Calculated properties

According to r2SCAN+rVV10, In1 Te3 W3 (P6_3/m) has an unscreened Drude plasma frequency ħω_p of 1.57 eV, a minimum Drude plasma frequency over polarization directions of 0.40 eV, a lowest plasmon energy of 0.59 eV, an onset of interband transitions of 0.72 eV, a transparency window width above the plasmon energy of 0.13 eV and a solar absorptivity of the opaque material of 57 %.